{"compound": "bare Si(100), with buckled dimers (p(2×2))", "system": "reaction ZrCl4 → ZrCl3* + Cl* (dissociative adsorption), 1.18 nm² cell", "method": "r2SCAN+rVV10", "remark": "the saddle covers only a later part of the step", "change in the slab's outward dipole per supercell on going from the initial surface to the saddle point [e Å]": -0.06, "Hirshfeld atomic charge q of the Zr reaction center at the transition state [e]": 0.78, "Hirshfeld atomic charge q of the Cl reaction center at the transition state [e]": -0.10}
{"compound": "amorphous InGaZnO4 (cooled at 270 K/ps)", "system": "O atom (bonded to 1 In, 2 Ga and 1 Zn; 3.00 Å from the defect) at interstitial H (charge -1; as H on metal; nearest metals Ga at 1.6 Å, Zn at 3.0 Å, In at 3.0 Å, Zn at 3.1 Å and Ga at 3.2 Å)", "method": "r²SCAN", "remark": "not checked against measurements; a learned potential made the glass; usually not the lowest form at this charge; includes a lasting rearrangement of the glass; without the cell's charged background, about 0.2 eV higher per unit of positive charge; with the core hole its sign may differ", "initial-state O 1s core-level shift (CLS) from the mean O binding energy in the defect-free film [eV]": 0.55, "O 1s binding energy shift in the initial-state approximation, relative to the same atom without the defect [eV]": 0.03}
{"compound": "Zr substituting for Mo in free-standing monolayer 2H-MoTe2", "method": "HSE", "remark": "such sites, shapes and spins missed their lab check", "q_Bader(Zr), charge state -1 [e]": 1.60, "spin magnetic moment per supercell, charge state -2 [μ_B]": 0.0, "shortest Zr–Te interatomic distance at charge -2 [Å]": 2.83, "q_Bader(Zr), charge state -2 [e]": 1.58}
{"compound": "amorphous Ta2O5 with 4.7 OH/nm²", "system": "reaction C3H9Si* + H2O → C3H10OSi + H* at a full inhibitor layer of (dimethylamino)trimethylsilane (bound by SiMe3(NMe2) + H* → SiC3H9* + C2H7N; 3.9 per nm²), 1.27 nm² cell, gas at 10 Pa", "method": "transition-state theory on rev-vdW-DF2//r2SCAN+rVV10", "remark": "r2SCAN+rVV10 missed its lab check on layers' densities and losses; a higher saddle may lie on the way; one patch of a glass that a learned potential made; the loss may only thin the layer; the slab has a lower form; with estimated vibrations", "log10 of the net rate per site in s⁻¹ at 150 °C, ignoring competing reactions": -11.4, "log10 of the net rate per site in s⁻¹ at 250 °C, ignoring competing reactions": -9.0, "log10 of the net rate per site in s⁻¹ at 350 °C, ignoring competing reactions": -7.3, "log10 of the net rate per site in s⁻¹ at 450 °C, ignoring competing reactions": -6.1}
{"compound": "SiH3OCH3(ads) → SiH2OCH3(ads) + H(ads) on Si-terminated NbSi2(10-12)", "method": "harmonic transition-state theory on rev-vdW-DF2", "remark": "this method missed its lab check on barriers; the surface itself rearranges", "log10(k_rev/s⁻¹) at 300 °C, per site at unit coverages": 7.7}
{"compound": "clean (-111)-oriented slab of monoclinic ZrO2", "system": "etch step *ZrF + HF(g) → *ZrF-F + H (on 1 O) (HF splitting its H-F bond; once the site has reacted with 1 HF), 1.33 nm² cell", "method": "RPBE//r2SCAN+rVV10", "remark": "not checked against measurements", "adsorption energy E_ads prior to reaction, with negative values for exothermic adsorption [eV]": -0.63, "ΔE_rxn (separated reactants → product) [eV]": -0.77}
{"compound": "Ni(CH3CH(CH2)NCHCHNCH(CH3)CH3) adsorbed on Ni-terminated δ-Ni2Si(100) (axes b < a < c)", "method": "rev-vdW-DF2", "longest nickel-nitrogen bond length in the adsorbate [Å]": 2.05, "longest carbon-nitrogen bond length in the adsorbate [Å]": 1.50}
{"compound": "Ru(0001) (clean surface)", "system": "reaction [C6H17N2Si]* + Ru(chd)(CO)3 → [C6H17N2Si]Ru(chd)(CO)2* + CO (Ru(chd)(CO)3 = tricarbonyl(1,3-cyclohexadiene)ruthenium) at a full inhibitor layer of bis(dimethylamino)dimethylsilane (bound by SiMe2(NMe2)2 → SiC6H17N2* + ½ H2; 1.9 per nm²), 1.57 nm² cell, gas at 10 Pa", "method": "transition-state theory on optB88-vdW//r2SCAN+rVV10", "remark": "not checked against measurements; a spectator ligand has slipped on or left its metal; from a constrained structure, not a true saddle; the true top may be higher; with estimated vibrations", "log10 of the rate constant from the adsorbed state in s⁻¹ at 250 °C": -7.2}
{"compound": "MoAl12", "space_group": "Im-3", "system": "r2SCAN structure", "method": "r2SCAN + Boltzmann transport with a constant mean free path", "remark": "not checked against measurements", "[ρ(B) − ρ(0)]/ρ(0) (orbital, B ⊥ J, mean of three axes, Bλ = 100 T nm) [%]": 4.0, "[ρ(B) − ρ(0)]/ρ(0) (orbital, B ⊥ J, mean of three axes, Bλ = 1000 T nm) [%]": 100, "longitudinal orbital magnetoresistance Δρ/ρ at Bℓ = 100 T nm, averaged over three axes [%]": 2.3, "longitudinal orbital magnetoresistance Δρ/ρ at Bℓ = 1000 T nm, averaged over three axes [%]": 38}
{"compound": "clean Si0.5Ge0.5(001)-2×1", "system": "band of the Si-H stretch of SiH3 bonded to Si (one mode per cell) at the reacting site after the step SiH4(g) → SiH3* + H* (at the two atoms of one dimer (bare Si and bare Si)), 2.5 nm² cell", "method": "GGA-PBEsol", "remark": "not checked against measurements; the product may have lower forms; rough, from few k-points", "in-plane IR intensity per cell (x + y) [km/mol]": 74}
{"compound": "Mo(110), with half a layer of O in threefold hollows (2×1)", "system": "surface Mo atom (bonded to 2 O and 10 Mo, and to N of the adsorbate; 1.0 Å below the adsorbate-free surface's top heavy atom) beside reacted Hf(NMe2)4 (split into C6H18HfN3 (on Mo and O) and C2H6N (on Mo)), coverage 0.89 per nm²", "method": "r2SCAN+rVV10", "remark": "other products may be lower", "Mo–O bond length [Å]": 2.08, "shortest Mo–Mo bond length [Å]": 2.57, "maximum Mo–Mo bond length [Å]": 3.25, "molybdenum–nitrogen bond distance to the adsorbate [Å]": 2.21}
{"compound": "alpha-quartz SiO2", "space_group": "P3221", "system": "Ag on Si's site, charge -2, spin 1/2, about C2 symmetry, nucleus: O with 2 Si at 1.59 to 1.64 Å, 4.67 Å from the atom with the most spin, mean of 2 alike", "method": "HSE", "¹⁷O HFC principal value Aii (lowest in magnitude) [MHz]": -2.72, "intermediate-magnitude principal value of the ¹⁷O hyperfine tensor [MHz]": -2.80, "¹⁷O HFC principal value Aii (greatest in magnitude) [MHz]": -4.39, "core-polarization contribution to the ¹⁷O isotropic hyperfine coupling constant [MHz]": 0.32}
{"compound": "the gas-phase dissociative electron attachment e⁻ + RuClBr → RuBr⁻ + Cl", "method": "B2GP-PLYP-D3(BJ)//ωB97X-D3(BJ)", "remark": "not checked against measurements", "thermodynamic threshold (T = 0 K) [eV]": 2.41}
{"compound": "the transition state of the gas-phase ligand exchange SiCl(CH3)3 + Si2H6 → SiH(CH3)3 + SiH3SiH2Cl", "system": "singlet path", "method": "ωB97X-D3(BJ)", "forming Si–Cl bond length [Å]": 2.59, "Mayer bond order of the forming Si-Cl bond": 0.40}
{"compound": "porous organosilicate glass (SiCOH) with two methyl groups to three Si (modelled as Si27C18O45H54)", "system": "one Xe atom, at one cell's bottleneck, centred 2.39 Å from the nearest atom of the undisturbed glass, closest contact Xe to H 3.01 Å", "method": "r2SCAN on r2SCAN+rVV10 geometries", "remark": "not checked against measurements; the glass is a bond-switching model; the gas only turns or shifts at the saddle; one of the path's saddles is unconfirmed, so the barrier may be too low; the top is approximate, as no saddle converged", "energy barrier for permeation from the gas phase to the highest saddle point on the most favourable path through the glass [eV]": 0.17, "Ea for diffusion (highest transition state on the easiest route through the glass vs. the most stable site) [eV]": 0.21}
{"compound": "free-standing rutile (P42/mnm) GeO2(101) slab with 6 cation layers", "system": "2×1 cell, with 2 HCl taken up on each face per 46 Å² cell", "method": "r2SCAN+rVV10", "remark": "the same calculation in HSE06 missed its lab check; sensitive to the arrangement of H; the k-mesh can miss a band edge", "E_vac − E_VBM(bulk) averaged over both surfaces [eV]": 8.04}
{"compound": "gas-phase reaction Mo(CF3)F5 → MoF5 + CF3", "method": "a collision-limit estimate on PBE0-D3(BJ)", "remark": "not checked against measurements", "upper limit of log10 k∞ (k∞ in s⁻¹) at 200 °C": 11.5, "upper limit of log10 k∞ (k∞ in s⁻¹) at 300 °C": 13.0}
{"compound": "aqueous-phase Si–H bond scission by H2O with H3PO4 assistance in the Si model cluster SiH(SiH3)2-H", "system": "3 further explicit waters, etchant at 1 mol/L, direct path with no adduct", "method": "DLPNO-CCSD(T)/CBS//B3LYP-D4 plus ωB97M-V/SMD solvation", "remark": "this method missed its lab check", "G_rel of the reactant complex (RC) at 25 °C, with the infinitely separated reactants set to zero [kJ/mol]": 31.4, "ΔG(separated reactants → TS) at 25 °C for Si–H rupture accompanied by Si–O formation and 4 H transfers [kJ/mol]": 151.4, "Gibbs free energy change from the separated reactants to the product complex at 25 °C [kJ/mol]": -11.5}
{"compound": "electron-induced loss of a singly charged fluorine cation from gas-phase GeH2F leaving neutral GeH2 and 2 free electrons", "method": "PBE0-D3(BJ)//ωB97X-D3(BJ)", "remark": "not checked against measurements", "thermodynamic threshold (T = 0 K) [eV]": 21.63}
{"compound": "reaction of the F⁻ anion with GeH2(OH)–SiH3 (model compound for SiGe) that cleaves the Ge–Si linkage in water", "system": "3 further explicit waters, etchant at 1 mol/L, associative path", "method": "B3LYP-D4/C-PCM", "remark": "this method missed its lab check; ωB97M-V's barriers for Ge and SiGe are far above those from measured etch rates", "Gibbs energy change at 25 °C on going from the structure at the foot of the ωB97M-V barrier to the one at its top [kJ/mol]": 152.4}
{"compound": "single Ru atom adsorbed on W(100)", "method": "RPBE", "remark": "the same calculation in r2SCAN+rVV10 missed its lab check on barriers", "hopping barrier along the easiest diffusion direction [eV]": 1.291, "ΔE_hop, second easiest direction [eV]": 1.411, "E_exch, barrier for swapping with a top-layer atom [eV]": 1.726}
{"compound": "aqueous cleavage of the Zn-O bond of Zn(OH)(H2O)2-OSn(OH)3 (a cluster model of an oxide of In, Ga, Zn or Sn, such as IGZO or ITO) by H2O2 (keeping its O-O bond)", "system": "3 further explicit waters, etchant at 1 mol/L, a path on which the metal first binds the new group", "method": "ωB97M-V/SMD//B3LYP-D4", "remark": "this method missed its lab check; includes the metal's uptake of water; the metal may hold too few waters; forms with a further bridge, which can be much lower, were left out", "electronic energy change on forming the reactant complex from the isolated reactants [kJ/mol]": -144.5, "electronic energy of the first transition state (Zn-O bond formation) relative to the separated reactants [kJ/mol]": -119.2, "relative electronic energy of the intermediate with the bond uncleaved and a new ligand other than water at the metal center (separated reactants = 0) [kJ/mol]": -128.1, "electronic energy of the second transition state relative to the separated reactants (2 Zn-O bonds break) [kJ/mol]": -122.7, "ΔEel(separated reactants → product complex) [kJ/mol]": -121.9}
{"compound": "reaction Ta((CH3)3CN)(N(CH3)2)2* → Ta((CH3)3CN)(N(CH3)2)* + N(CH3)2* on Si-terminated TaSi2(10-12)", "method": "harmonic transition-state theory on optB88-vdW//rev-vdW-DF2", "remark": "the same calculation in rev-vdW-DF2 missed its lab check on barriers; the barrier may be too low, as DFT didn't follow the whole path", "lg(k_fwd/s⁻¹) at 200 °C": 12.4, "lg(k_fwd/s⁻¹) at 300 °C": 12.4, "lg(k_fwd/s⁻¹) at 400 °C": 12.5, "log10(k_rev/s⁻¹) at 300 °C, per site at unit coverages": 6.6}
{"compound": "decomposition of chemisorbed or physisorbed CH3NH to surface-bound CH2NH and H on Co/Si-terminated CoSi(100)", "method": "r2SCAN+rVV10//rev-vdW-DF2", "remark": "the same calculation in rev-vdW-DF2 missed its lab check; the slab's lower magnetic state isn't used", "activation energy from the adsorbed reactant [eV]": 0.81}